YCl3·6H2O in P2/c / r2SCAN+rVV10 / E_f: -1.4 eV/atom; vs lab value: formation enthalpy -691.3 kcal/mol for YCl3(H2O)6 (298.15 K)